When the reaction pyrrole → C4H4N* + H* (by C-H scission) on bare copper(111) (slab cell with a surface area of 0.88 nm²) is calculated with RPBE//r2SCAN+rVV10 (remark: not checked against measurements), the reaction energy (from the separated reactants to the adsorbed products, with the surface annealed) is 1.00 eV.
When the reaction O-H* + (O)2Ti(OiPr)2* → (O)3Ti(OiPr)* + iPrOH (later ligand exchange; following O-H* + Ti(OiPr)4 → O-Ti(OiPr)3* + iPrOH and then O-H* + O-Ti(OiPr)3* → (O)2Ti(OiPr)2* + iPrOH; the grafted Ti is bonded to two O of the surface) on anatase TiO2(001) ALD starting surface with 4.7 terminal hydroxyls (OH) per nm² (lateral cell area of 1.28 nm²) is calculated with r2SCAN+rVV10 (remark: not checked against measurements; may be largely strain), the reaction energy (to the separated products) is 1.06 eV, the reaction energy (to the adsorbed products, before desorption) is 0.28 eV and the desorption energy of the gaseous product is 0.78 eV.
When the reaction Mo(NH2)F6* → Mo(HF)(NH)F5* on Mo/N-terminated β-Mo2N(001) is calculated with RPBE//rev-vdW-DF2 (remark: this method puts whole depositions too far uphill; a bond is so stretched that an adsorbate may be little more than its pieces), the reaction energy (each species adsorbed separately) is 0.59 eV.
When the reaction Ti(HN(CH3)2)(NH)* → Ti(NH)* + HN(CH3)2* on N/Ti-terminated TiN(100) is calculated with rev-vdW-DF2 (remark: this method puts whole depositions too far uphill), the reaction energy (each species adsorbed separately) is 0.43 eV.